wolframite-type ScTaO4 (P2/c) by r²SCAN+rVV10 -> atomic volume 12 Å³/atom